Simulation summary

| crystal | space group | case | method | remark | result |
|---|---|---|---|---|---|
| gaseous MoCl5(OMe2)⁺ | - | singlet, cation of: pentachloro(dimethyl ether)molybdenum | ωB97X-D3(BJ) | - | largest ∠Cl–Mo–O 179 ° |
| Mg-doped, O-deficient anatase TiO2 (1 Mg_Ti + 1 V_O in 8 f.u.) | - | most stable arrangement identified, unstressed, Cm (No. 8), ideal anatase frame with a ≤ b, mechanically clamped monodomain at 0 K | DFT (PBEsol) | the same calculation in r2SCAN+rVV10 missed its lab check; the anatase cell is probably only metastable; the cell is polar, so this may be a frozen ferroelectric's response | smallest principal component of the static permittivity tensor 19.9; middle principal value of the diagonalised static permittivity tensor 44.4; largest principal static dielectric constant 48.2 |
| InGaZnO4 | P2/m | Zn on Ga's site next to Zn on Ga's site, Ga and Zn ordered in rows, charge 0, spin 1, about C2h symmetry, nucleus: O with 1 Ga at 1.88 Å and 3 Zn at 1.95 to 2.20 Å, 2.8 Å from the atom with the most spin, mean of 4 alike | hybrid DFT (HSE06) | - | p-projected spin magnetization within the atom's PAW sphere 0.028 electrons |
| atomic B adsorbed on Si-terminated C54-TiSi2(111) | - | - | optB88-vdW//rev-vdW-DF2 | the same calculation in rev-vdW-DF2 missed its lab check; the surface itself rearranges | formation energy ΔEf with respect to gaseous BH3 and H2 -0.64 eV |
| Si-terminated bare CoSi2(111) surface (outermost trilayer Si-Co-Si) | - | surface Si atom (bonded to 2 Co and Si, and to O of the adsorbate; 0.2 Å above the adsorbate-free surface's top heavy atom; one of 2 alike) beside reacted O2 (split into 2 × O (on Si)), at a coverage of 0.91/nm² | r²SCAN on r²SCAN+rVV10 geometries | other products may be lower | initial-state Bader charge of Si (no core hole) 1.11 e; Bader charge on Si in the core-hole state, including the charge of the hole 0.47 e |
| alpha-aluminium oxide | R-3c | Hf dopant on an Al site | DD-RSH-CAM | a further charge may be stable; this method missed its lab check | most positive thermodynamically stable charge state 1 e |
| (0001) face of beta-Si3N4 carrying 6.0 NH2 and 6.0 NH groups per square nanometer | - | etch step (*N)2(*NH)Si(OH) + H2O(g) → (*N)2Si(OH)2···*NH2 (H2O adding across the Si-N back bond (to *NH)), 1.50 nm² slab model | HSE06-D3(BJ)//r²SCAN+rVV10 with a ωB97M-V cluster correction | r2SCAN+rVV10 missed its lab check on barriers | E_act (adsorbed reactants → TS) 2.14 eV; relative TS energy (separated reactants = 0) 1.62 eV; reverse activation energy 0.57 eV |
| bare ruthenium(0001) | - | reaction PC4H11O3* + PC4H10O3* → P2C8H19O5* + H2O* at a full inhibitor layer of butylphosphonic acid (bound by BuPO3H2 → PC4H10O3* + ½ H2; 5.7 per nm²), slab cell with a surface area of 1.57 nm² | RPBE//r²SCAN+rVV10 | r2SCAN+rVV10 missed its lab check on layers' densities and losses; other bonds change too; the products may lie far above their lowest places | heat of reaction at the DFT energy level (ΔE), to adsorbed products 1.42 eV |
| m-zirconium oxide | - | Cu dopant on a Zr site, charge -2, spin 1/2, about C1 symmetry, nucleus: O with 1 Cu at 2.10 Å and 3 Zr at 2.14 to 2.26 Å, 2.1 Å from the atom with the most spin | hybrid DFT (HSE06) | - | smallest-magnitude principal value of the ¹⁷O hyperfine tensor -29.1 MHz; ¹⁷O A-tensor eigenvalue of intermediate magnitude -29.2 MHz; oxygen-17 hyperfine interaction tensor eigenvalue farthest from zero -64.5 MHz; core spin-polarisation contribution to A_iso(¹⁷O) 9.04 MHz |
| the aqueous oxidation of the Si-H bond of SiH3-H by peracetic acid | - | 3 further explicit waters, etchant at 1 mol/L, one-step oxidation | ωB97M-V/SMD//B3LYP-D4 | this method missed its lab check | gas-phase electronic contribution to the activation free energy at 25 °C 111.8 kJ/mol; continuum solvation contribution to ΔG‡ at 25 °C -19.9 kJ/mol; zero-point energy contribution to the Gibbs free energy of activation at 25 °C 2.3 kJ/mol; thermal enthalpy contribution to the Gibbs free energy of activation at 25 °C -2.7 kJ/mol; entropic component of the activation free energy (−TΔS, 25 °C) 45.4 kJ/mol |
| anatase TiO2 supercell of 8 formula units with 1 Sc and 1 P substituting for Ti | - | most stable of the configurations tested, unstressed, monoclinic Cm | r²SCAN+rVV10 | not checked against measurements | mean distance between titanium and its coordinating neighbours 1.930 Å; effective CN of Ti atoms 5.7; mean distance between scandium and its coordinating neighbours 2.093 Å; effective CN of Sc atoms 5.5; mean distance between phosphorus and its coordinating neighbours 1.638 Å; effective CN of P atoms 4.7 |
| the reaction 2 Ni(dmap)2(g) + 2 Si2Cl6(g) → Ni2Si(s) + 4 CH3N(CH3)CH2C(CH3)O(g) + 3 SiCl4(g) + 2 H2(g) | - | dmap: 1-dimethylamino-2-propoxide | optB88-vdW//rev-vdW-DF2 | this method missed its lab check, putting depositions too far uphill | electronic reaction energy ΔEr 0.72 eV; ΔG_rxn (200 °C, each gas at 1 bar) -4.31 eV; ΔG_rxn (300 °C, each gas at 1 bar) -5.20 eV; ΔG_rxn (400 °C, each gas at 1 bar) -6.09 eV |
| CH2NC(a) → CHNC(a) + H(a) on the Mo(111) facet | - | - | r²SCAN+rVV10//rev-vdW-DF2 | not checked against measurements | surface reaction energy ΔE, each adsorbate in its own cell -0.38 eV |
| HN(CH3)2 adsorbed on Al/Co-terminated CoAl(110) | - | - | rev-vdW-DF2 | - | smallest bond length between N of the adsorbate and Co of the surface 2.11 Å; C–N bond distance in the adsorbate 1.48 Å |
| solid-phase Lu(C5H5)3 | - | molecular crystal, space group P212121, 4 formula units per primitive cell, hypothetical packing copied from the Yb analogue | r²SCAN+rVV10//rev-vdW-DF2 | the same calculation in rev-vdW-DF2 missed its lab check on differences between like compounds | static sublimation energy without vibrational contributions 126.7 kJ/mol; molar enthalpy of sublimation at T = 298 K 121.2 kJ/mol |
| gas-phase ion-pair process e⁻ + Mo(NH2)4 → Mo(NH2)3⁺ + NH2⁻ + e⁻ | - | - | r²SCAN-D4//ωB97X-D3(BJ) | not checked against measurements | thermochemical onset at 0 K 8.78 eV |
| a-HfO2 (6.7 OH/nm²) after the reaction O-H* + Ru(EtCp)2 → O-Ru(EtCp)* + EtCpH | - | reaction Ru(EtCp)* + H2 → RuH* + EtCpH, slab cell with a surface area of 1.19 nm² | optB88-vdW//r²SCAN+rVV10 | not checked against measurements; from a constrained structure, not a true saddle; one patch of a glass that a learned potential made | ETS − E(separated reactants) 0.93 eV |
| amorphous In-Ga oxide (In:Ga = 1:1) | - | In atom (bonded to 5 O; to 6 O without the defect; 3.97 Å from the defect) at an O vacancy (charge +2; the missing O was bonded to 1 In and 3 Ga; nearest metals In at 2.0 Å, Ga at 2.3 Å, Ga at 2.5 Å, Ga at 2.6 Å and Ga at 2.9 Å) | DFT (r2SCAN) | not checked against measurements; a learned potential made the glass; without the cell's charged background, about 0.2 eV higher per unit of positive charge; with the core hole its sign may differ | In 1s XPS binding energy shift (initial-state approximation) referenced to the mean of all In sites in the defect-free film 0.39 eV; initial-state contribution to the In 1s binding energy shift, referenced to the same atom with no defect present 0.08 eV |
| beta-Ga2O3 | C2/m | N on O's site next to N on O's site, charge +1, spin 1/2, on the O site with 3 Ga at a mean 1.87 Å and the O site with 3 Ga at a mean 1.87 Å, about C2h symmetry, nucleus: Ga with 4 O at 1.83 to 1.86 Å, 4.16 Å from the atom with the most spin, mean of 4 alike | PBEsol on HSE06 geometries | this charge is never the stable one; the isotropic part lacks core polarization | ⁶⁹Ga isotropic hyperfine coupling -2.97 MHz; anisotropic part (A∥ − a_iso)/2 of the ⁶⁹Ga hyperfine interaction 0.21 MHz |
| 180° ferroelectric domain wall lying in the (10-10) plane of wurtzite MgSe | - | IDB* zigzag inversion domain boundary, -3% biaxial strain perpendicular to the c axis | HSE06 on r²SCAN+rVV10 geometries | not checked against measurements | DW energy 88 mJ/m²; energy barrier for domain-wall motion by one step, per unit area 233.5 mJ/m² |
| cluster of 2 Al atoms on Si(111) with each top Si atom bonded to one CH3 | - | lowest-energy geometry found, no chemical reaction with the support | DFT (PBEsol) | the same calculation in r2SCAN+rVV10 missed its lab check | per-atom dissociation energy of the supported cluster into isolated adatoms 0.79 eV; dissociation energy for loss of one atom as an isolated adatom 1.59 eV; energy per atom relative to the bulk metal 2.76 eV; Eb/n relative to isolated gas-phase atoms (positive = bound) 1.05 eV |
| the gas-phase reaction SiH2(CH3)2 → SiH2CH3 + CH3 | - | - | ωB97M-V//PBE0-D3(BJ) | not checked against measurements | ΔH_rxn at 298 K 383.8 kJ/mol |
| WC (tungsten carbide) | P-6m2 | freestanding 0.99 nm thick membrane with (0001) surface orientation, made, 7 atomic planes, top and bottom surfaces terminated by tungsten | PBEsol on rescaled r²SCAN geometries | this method missed its lab check on elements' work functions | work function 4.99 eV |
| amorphous Si44N62H26 (a model of SiN:H at 20 at.% H concentration) | - | reaction Si-H + HF → Si-F + H2 of one molecule with one Si-H bond, at one 1.49 Å bond picked for a low product, with the attacked Si bonded to 1 H and 3 N, and the leaving H to 1 Si, in the product | r²SCAN+rVV10 | the glass is a bond-switching model | net charge on the attacked Si by Bader partitioning 3.15 e; q_Bader(F of the molecule) -0.88 e |
| hydrogenated amorphous silicon carbonitride (SiCN:H) with 39% H (modelled as Si36N22C28H54) | - | one Kr atom, at one cell's bottleneck, in a ring of 13 Si, 10 C and 3 N atoms, centred 1.66 Å from the nearest atom of the undisturbed glass, closest contact Kr to H 2.51 Å, at the transition state | r²SCAN+rVV10 | the glass is a bond-switching model | Bader charge on Kr 0.00 e; maximum displacement d_max of any glass atom 2.79 Å; deformation energy of the glass 0.53 eV |
| MoSi2 (molybdenum disilicide) | I4/mmm | C11b crystal, shear plane (011), shear direction [100], cell otherwise free to relax | DFT (r2SCAN) | - | effective elastic constant of the slowest sound wave at shear strain γ = 10.5% 123.6 GPa; effective elastic constant of the slowest sound wave at shear strain γ = 14% 105.0 GPa |
| Sr2Rh5B4 | Fmmm | r2SCAN structure, axes a < b < c | r²SCAN+SOC + Boltzmann transport with a constant mean free path | the same calculation in r2SCAN missed its lab check | weak-field ordinary Hall coefficient at 295 K with the magnetic field along the a axis 2.03 ×10⁻¹⁰ m³/C; low-field ordinary Hall constant at 295 K for a field applied along the b direction (positive if hole-like) 6.30 ×10⁻¹⁰ m³/C; low-field ordinary Hall coefficient RH at 295 K for B ∥ c 5.15 ×10⁻¹⁰ m³/C; 295 K ordinary Hall coeff. (low field, avg. over directions, − for electrons, + for holes) 4.49 ×10⁻¹⁰ m³/C |
| dried amorphous SiO2 substrate with exposed, strained silicon sites and 1.4 × 10¹⁴ free OH groups per cm² | - | C atom (bonded to 2 H, C and N; one of 2 alike) of intact adsorbed SiMe3(NEt2), at a coverage of 0.69/nm² | HSE06 ΔSCF on r²SCAN+rVV10 geometries | its lab check passed, but had no case like this; one small patch, and a learned potential made the glass; the surface is metastable, as it has a lower form | C 1s binding energy (referenced to the vacuum level of the adsorbate-free surface, calibrated to one measured line) 291.88 eV |
| the aqueous cleavage of the Si-O bond of Si(OH)3-OPO(OH)2 (a cluster model of phosphosilicate glass) by H3PO4 | - | 3 further explicit waters, etchant at 1 mol/L, an alternative to the lowest path found, associative path | LC-ωPBE-D3(BJ)/SMD//B3LYP-D4 | this method missed its lab check | Gibbs energy of activation at 25 °C taken as the largest increase from the reactants or any preceding minimum 37.4 kJ/mol |
| H_i point defect near the interface of a-Al2O3 on a-InGa3Zn2O8 | - | amorphous InGa3Zn2O8 layer, 4.0 Å away from interface 1, bonded to 1 oxygen when the charge is +1, and to 1 gallium and 1 zinc when it is -1 | HISS | one site in one model; includes a wider rearrangement of the stack; the same calculation in HSE06 missed its lab check | U_eff (q = 0) -5.52 eV |
| the reaction SiBrCl2* → SiBrCl* + Cl* on Si-terminated TaSi2(10-12) | - | - | rev-vdW-DF2 | - | breaking Cl-Si bond distance at the TS 2.68 Å; ν‡ (magnitude of the imaginary frequency, fixed slab) 26 cm^-1; total net Bader charge of the adsorbed species in the TS geometry -0.73 e; change in forward activation energy on including zero-point energy -0.01 eV |
| aqueous conversion of [NbO(C2H4NO2)(OH)2(H2O)] (distorted octahedral, singlet, ligand bound by 1 amine N and 1 carboxyl O) to [NbO(C2H4NO2)(OH)2] (square pyramidal, singlet, ligand bound by 1 amine N and 1 carboxyl O) | - | balanced by liquid water; ligand, in any protonation state: glycinate | r²SCAN-D4/SMD//B3LYP-D4 with no outer waters | not checked against measurements | standard-state Gibbs free energy change (25 °C) 11.1 kJ/mol |